At the ωB97M-V/C-PCM//B3LYP-D4 level, Ge–Ge bond scission in Ge(OH)3-GeH3 (Ge cluster model) by aqueous HF2⁻ in the presence of NH4⁺ (microsolvated by 3 additional H2O, c(preassociated etchant) = 1 mol/L, associative path) (remark: this method missed its lab check; ωB97M-V's barriers for Ge and SiGe are far above those from measured etch rates) shows a free energy of activation ΔG_act (25 °C, max. rise from reactants or any prior minimum) of 139.4 kJ/mol and a log10 k (Eyring, per bond, k in s⁻¹, 25 °C, 1 M preassociated etchant) of -11.6.
At the HSE06 on r2SCAN geometries level, a Zn atom (with a share of the trapped electrons; neighbours O at 1.95, 1.95 and 2.07 Å; nearest metal In at 2.68 Å; 1.95 Å from the defect) at an O vacancy (charge 0; the missing O was bonded to 2 In and 2 Zn; nearest metals In at 1.2 Å, Zn at 2.0 Å, In at 2.5 Å, Zn at 2.7 Å and Zn at 3.6 Å) in amorphous In-Zn oxide (In:Zn = 1:5) (remark: such values missed their lab check; a learned potential made the glass) shows a nuclear quadrupole coupling constant C_Q of ⁶⁷Zn of 18.7 MHz and an asymmetry parameter η of the electric field gradient tensor of 0.76.
At the r2SCAN on HSE06 geometries level, an Au interstitial defect (Au_i) in 4H-SiC (4H polytype, charge +2, spin 1/2, about Cs symmetry, nucleus: C with 4 Si at 1.86 to 1.89 Å, 2.85 Å from the atom with the most spin, mean of 2 alike) (remark: in a test radical the isotropic part was over 25% off the all-electron value) shows a ¹³C isotropic hyperfine parameter a_iso of 13.4 MHz and an axial component b of the carbon-13 hyperfine tensor (A∥ = a + 2b) of 5.22 MHz.
At the r2SCAN level, an O atom (bonded to 2 In and 2 Zn; 3.32 Å from the defect) at an O vacancy (charge 0; the missing O was bonded to 1 In and 2 Ga; nearest metals Ga at 1.5 Å, Ga at 1.8 Å, In at 2.9 Å, In at 2.9 Å and Zn at 3.2 Å) in amorphous In-Ga-Zn oxide (In:Ga:Zn = 1:2:1) (remark: not checked against measurements; a learned potential made the glass; with the core hole its sign may differ) shows an initial-state O 1s core-level shift (CLS) from the mean O binding energy in the defect-free film of -0.36 eV and an initial-state contribution to the O 1s binding energy shift, referenced to the same atom with no defect present of 0.05 eV.
According to all-electron r2SCAN ΔSCF on r2SCAN+rVV10 geometries, a C atom (bonded to 3 H and Ga) of gaseous methylgallium (GaMe) (molecule in isolation) (remark: its lab check passed, but lacked some of these elements) has a ΔBE(C 1s) vs. gas-phase CH4 (reference C bonded to 4 H) of -1.56 eV.
According to RPBE on r2SCAN geometries, interstitial Nb in amorphous W2C (optimized from starting points in the largest free-volume pockets, avg. over sites) (remark: the same calculation in r2SCAN missed its lab check; a learned potential made the glass; some hops end in hardly any well; single hops understate the barrier to diffusion) has a minimum single-hop barrier of 2.63 eV.
At the PBEsol level, the solute Co on the (111) surface of Rh in Fm-3m (unreconstructed, with the B step (close-packed, with a triangular microfacet), on the vicinal (332) surface with terraces 12.3 Å wide, one Co per 8.0 Å of step, with Co attached to the step as an adatom) shows a vertical position with respect to the bulk-terminated step edge (positive upward) of -0.27 Å, a lateral offset from the unrelaxed step edge toward the lower terrace of 2.12 Å and a minimum Co-Rh distance of 2.40 Å.
According to r2SCAN, an O atom (bonded to 1 Ga and 3 Zn; 3.99 Å from the defect) at interstitial H (charge -1; as a hydroxyl; nearest metals Zn at 2.4 Å, Ga at 2.4 Å, Zn at 2.5 Å, Zn at 2.6 Å and Ga at 2.6 Å) in amorphous indium gallium zinc oxide with an atomic ratio of In:Ga:Zn = 1:3:6 (remark: not checked against measurements; a learned potential made the glass; metals trap two of the electrons, and in HSE06 such forms are almost never as stable as charge +1; includes a lasting rearrangement of the glass; without the cell's charged background, about 0.2 eV higher per unit of positive charge; with the core hole its sign may differ) has an initial-state O 1s core-level shift (CLS) from the mean O binding energy in the defect-free film of 0.70 eV and an initial-state contribution to the O 1s binding energy shift, referenced to the same atom with no defect present of 0.60 eV.
According to LC-ωPBE-D3(BJ)/SMD//B3LYP-D4, the aqueous oxidation of the Ge-H bond of Ge(GeH3)3-H (a cluster model of germanium) by ClO⁻ (3 further explicit waters, etchant at 1 mol/L, one-step oxidation) (remark: this method missed its lab check) has a Gibbs free energy of the reactant complex relative to the separated reactants at 25 °C of 29.5 kJ/mol, a Gibbs energy of the transition state relative to the separated reactants (Ge-O forms, H-O forms, Ge-H breaks and O-Cl breaks, 25 °C) of 130.0 kJ/mol and a Gibbs free energy of the product complex relative to the separated reactants at 25 °C of -309.1 kJ/mol.
According to r2SCAN+rVV10, polar orthorhombic (Pca21) HfO2 with Mg on 3.12% of the cation sites, compensating vacancies on 1.56% of the O sites and uncompensated vacancies on 1.56% of the O sites (stress-free, one quasi-random Hf31MgO62 cell) has a Born effective charge Z* of Mg (average) of 2.32 e, a Born effective charge Z* of Hf (average) of 5.12 e and a Born effective charge Z* of O (average) of -2.60 e.
According to LAK on r2SCAN geometries, an O atom (bonded to 3 Ga; 3.22 Å from the defect) at an O vacancy (charge 0; the missing O was bonded to 3 Ga; nearest metals Ga at 1.2 Å, Ga at 1.7 Å, Ga at 2.6 Å, Ga at 3.1 Å and Ga at 3.1 Å) in amorphous gallium-zinc oxide (5:1 Ga:Zn) (remark: such values missed their lab check; a learned potential made the glass; includes a lasting rearrangement of the glass) has an electric quadrupole coupling constant C_Q of the O-17 nucleus of 5.35 MHz.
According to r2SCAN+rVV10//rev-vdW-DF2, the reaction SiH3N(CH3)2* → SiH2N(CH3)2* + H* on Ni/Si-terminated NiSi(111) precovered with 1.9 acac per nm² (1.54 nm² cell, acac: acetylacetonate) (remark: the same calculation in rev-vdW-DF2 missed its lab check on clean surfaces' barriers; an adsorbed state may be short-lived; the saddle has no imaginary mode on a rigid slab) has an Ea from the adsorbed reactant of 0.25 eV.
According to rev-vdW-DF2, the reaction Cu(acac)* → Cu(CH3C(O)CHC(CH2)O)* + H* on Al/Cu-terminated η2-CuAl(001) (axes b < c < a) (acac: acetylacetonate) has a C-H separation at the saddle point for the dissociating bond of 1.62 Å, a magnitude of the TS imaginary frequency with the slab atoms held fixed of 756 cm^-1, a Bader charge on the adsorbate in the transition state (net) of -1.96 e and a ZPE difference between transition state and initial state of -0.16 eV.
At the r2SCAN ΔSCF level, an In atom (neighbours O at 2.09, 2.10, 2.11, 2.17 and 2.48 Å; H at 1.87 Å; nearest metal Zn at 3.21 Å; 1.87 Å from the defect) at an O vacancy holding two H (charge 0; as two H on metals; the missing O was bonded to 3 In and 1 Zn; nearest metals In at 2.0 Å, In at 2.1 Å, In at 2.4 Å, Zn at 2.7 Å and In at 3.3 Å) in amorphous indium-zinc oxide (2:1 In:Zn) (remark: not checked against measurements; a learned potential made the glass) shows a core-electron binding energy shift ΔCEBE of In 3d from the In mean in the defect-free film of -0.55 eV.
According to harmonic transition-state theory on optB88-vdW//rev-vdW-DF2, the reaction Mo((CH3)3CN)Cl2* → Mo((CH3)3CN)Cl* + Cl* on Mo(110) (remark: the same calculation in rev-vdW-DF2 missed its lab check on barriers; no saddle, as the path falls straight to the products) has a 300 °C reverse rate constant per site at unit coverages, log10(k/s⁻¹) of 6.8.
According to r2SCAN, the 12 O atoms (those within 4 Å of the defect) at an O vacancy (charge 0; the missing O was bonded to 1 In, 1 Ga and 2 Zn; nearest metals Ga at 1.7 Å, Zn at 2.0 Å, In at 2.4 Å, Zn at 2.5 Å and Ga at 3.2 Å) in amorphous indium gallium zinc oxide with an atomic ratio of In:Ga:Zn = 3:2:1 (remark: not checked against measurements; a learned potential made the glass) has a mean initial-state O 1s core-level shift (CLS) in binding energy vs. the same atoms without the defect of 0.02 eV.
At the HSE06 level, interstitial H in amorphous In-Mg oxide (In:Mg = 5:1) (145-atom sample no. 6, Fermi level at the conduction band minimum, against ½H2) (remark: a learned potential made the glass; not checked against measurements; the trap may ionise in a larger cell; includes a lasting rearrangement of the glass) shows an E_form at the most stable site (OH beside 2 trapped e⁻, q = -1) of 0.40 eV.
According to PBEsol on rescaled r2SCAN geometries, the bound vacancy–argon pair in cubic Pt in Fm-3m (p(Ar) = 1 bar, vacancies in thermal equilibrium, compound formation neglected) (remark: not checked against measurements; run without spin, though r2SCAN would give the crystal moments) has a common logarithm of the equilibrium Ar-to-host atom ratio in solid solution at 100 °C of -84.9, a common logarithm of the equilibrium Ar-to-host atom ratio in solid solution at 400 °C of -50.1 and a common logarithm of the equilibrium Ar-to-host atom ratio in solid solution at 800 °C of -33.9.
At the LC-ωPBE-D3(BJ)/SMD//B3LYP-D4 level, the hydrolysis of the Si-Si bond in SiF3-SiH(SiH3)2 (a cluster model of silicon) in aqueous solution (microsolvated by 3 additional waters, in pure water, associative channel) (remark: this method missed its lab check) shows a ΔG(INT3, adduct) vs. separated reactants at 25 °C of 4.6 kJ/mol, a Gibbs energy of the fourth transition state relative to the separated reactants (Si-Si breaks and 2 H transfers, 25 °C) of 92.8 kJ/mol and a Gibbs free energy of the product complex relative to the separated reactants at 25 °C of -80.4 kJ/mol.
According to rev-vdW-DF2//r2SCAN+rVV10, the reaction Al(CH3)3(g) → Al(CH3)2* + CH3* (dissociative adsorption; Al(CH3)2 goes to the N atom and CH3 to the In atom) at two bonded surface atoms (bare In and bare N) on clean InN(11-20) (1.40 nm² cell) (remark: r2SCAN+rVV10 missed its lab check on barriers; the saddle covers only part of the step; the saddle may be that of another motion) has an energy barrier measured from the adsorbed state of 0.37 eV, a saddle-point energy relative to the separated reactants of -1.94 eV and a backward reaction barrier of 0.27 eV.
At the HISS level, a Ga vacancy near the interface of HfO2 on GaN(0001) (6.1 Å into the GaN from interface 1, the Ga face, (0001), of GaN against HfO2, at a site bonded to 4 N, Fermi level at the VBM of GaN, against α-Ga) (remark: one site in one model; not converged with the cell's size; an unsure charge correction; a hybrid's energy for a metal is a doubtful reference; not checked against measurements) shows a defect formation energy in charge state -2 of 11.78 eV and a defect formation energy in charge state -3 of 13.91 eV.
According to TASK, oxygen vacancy near the a-ZrO2/a-Al2O3 interface (z = 0.1 Å into a-Al2O3 (z = 0 at interface 1), bonding neighbors: 2 Al, 1 Zr) (remark: one site in one model; a metastable level in HSE06; the same calculation in HSE06 missed its lab check) has a (+1/0) charge transition level above the VBM of amorphous ZrO2 of 2.92 eV.
According to optB86b-vdW, a bilayer of H-MoSeTe (Se-Mo-Te from the bottom) midway between AbA BcB and AbA CaC stacking (stacking notation starts at the bottom, capitals mark anions) (remark: not checked against measurements) has a potential step ΔV (upper minus lower vacuum) of 1281.2 mV.
According to HSE06, W on Hf's site next to interstitial H in HfZrO4 in Pc (net spin 2 μB at charge -1 and 1 μB at charge -2, in a metastable form at charge -1) has a double acceptor level (-/2-) above Ev of 4.53 eV and a double acceptor level (-/2-) below Ec of 1.09 eV.